| Crystal | System | Theory | Remark | Enthalpy of mixing from the two-dimensional end members Bi₂Br₃I₃ and Bi₂Cl₃I₃ of the same structure type [meV per atom] |
|---|---|---|---|---|
| Bi₂Br₂ClI₃ | 2D sheet | LAK | doubtful: it includes the strain energy of another functional's geometry | -0.092 |